Calculated properties

According to r²SCAN, a neutral Ga vacancy (site 2 of 2) in beta-Ga2Se3 (Cc) (30-atom cell) has a mean outward NN displacement Δr around the defect of -0.297 Å and a maximum displacement of a host atom from its unrelaxed position of 1.028 Å.
According to GGA-PBEsol, a neutral Mn vacancy (13-fold site) in Mn2As (P4/nmm) (24-atom cell) has a mean outward NN displacement Δr around the defect of 0.007 Å and a maximum displacement of a host atom from its unrelaxed position of 0.080 Å.
According to LDA, a neutral Sc vacancy in ScZnInO4 (R3m, No. 160) (28-atom simulation cell) has a mean outward NN displacement Δr around the defect of 0.169 Å and a maximum displacement of a host atom from its unrelaxed position of 0.420 Å.
At the GGA-PBE level, a neutral Ag vacancy in AgCuAl2O4 (P-6m2) (32-atom cell) shows a mean outward NN displacement Δr around the defect of 0.048 Å and a maximum displacement of a host atom from its unrelaxed position of 0.050 Å.
According to r²SCAN, a neutral N vacancy (next to 6 In) in ScInN2 (R-3m, No. 166) (32-atom simulation cell) has a mean outward NN displacement Δr around the defect of 0.011 Å and a maximum displacement of a host atom from its unrelaxed position of 0.017 Å.
At the GGA-PBEsol level, neutral antisite In on the Sc sublattice (site 2 of 2) in Sc4InN5 (R-3m, No. 166) (30-atom simulation cell) shows a mean outward NN displacement Δr around the defect of 0.075 Å and a maximum displacement of a host atom from its unrelaxed position of 0.075 Å.
According to GGA-PBEsol, a neutral Ga vacancy in GaAl2P2Sb (P3m1, No. 156) (24-atom simulation cell) has a mean outward NN displacement Δr around the defect of -0.156 Å and a maximum displacement of a host atom from its unrelaxed position of 0.181 Å.
According to r²SCAN, a neutral N vacancy (next to 6 Mo) in WMo3N4 (P-6m2, No. 187) (32-atom simulation cell) has a mean outward NN displacement Δr around the defect of -0.024 Å and a maximum displacement of a host atom from its unrelaxed position of 0.062 Å.
According to GGA-PBEsol, neutral antisite B on the Ga sublattice in calcite-type GaBO3 (R-3c, No. 167) (40-atom simulation cell) has a mean outward NN displacement Δr around the defect of -0.078 Å and a maximum displacement of a host atom from its unrelaxed position of 0.309 Å.
According to r²SCAN, a neutral Ru vacancy in RuAl2 (Fddd) (24-atom cell) has a mean outward NN displacement Δr around the defect of -0.008 Å and a maximum displacement of a host atom from its unrelaxed position of 0.068 Å.
At the GGA-PBE level, a neutral C vacancy in Hf2TiCN2 (P3m1, No. 156) (24-atom simulation cell) shows a mean outward NN displacement Δr around the defect of 0.083 Å and a maximum displacement of a host atom from its unrelaxed position of 0.121 Å.
At the rev-vdW-DF2 level, a neutral Te vacancy (site 3 of 4) in W3MoTe8 (P-6m2, No. 187) (36-atom simulation cell) shows a mean outward NN displacement Δr around the defect of -0.236 Å and a maximum displacement of a host atom from its unrelaxed position of 0.271 Å.
At the GGA-PBEsol level, a neutral N vacancy (site 5 of 8) in SiGe5N8 (Cc, No. 9) (28-atom simulation cell) shows a mean outward NN displacement Δr around the defect of -0.080 Å and a maximum displacement of a host atom from its unrelaxed position of 0.250 Å.
According to GGA-PBEsol, neutral antisite Nb on the Ta sublattice in TaNbN2 (P-6m2, No. 187) (36-atom simulation cell) has a mean outward NN displacement Δr around the defect of 0.010 Å and a maximum displacement of a host atom from its unrelaxed position of 0.011 Å.
According to PBE+D3(BJ), a neutral Pt vacancy (next to 6 Te) in Pt4SSe4Te3 (P3m1, No. 156) (36-atom simulation cell) has a mean outward NN displacement Δr around the defect of -0.100 Å and a maximum displacement of a host atom from its unrelaxed position of 0.123 Å.
At the GGA-PBEsol level, neutral antisite Hg on the S sublattice (site 2 of 5) in Hg2Zn3S5 (P1, No. 1) (30-atom simulation cell) shows a mean outward NN displacement Δr around the defect of 0.263 Å and a maximum displacement of a host atom from its unrelaxed position of 0.284 Å.